Calculated properties

formula	space group	method	electron effective mass m* [mₑ]
ordered W$_{0.5}$Mo$_{0.5}$SSe	P-6m2, No. 187	DFT (LDA)	0.63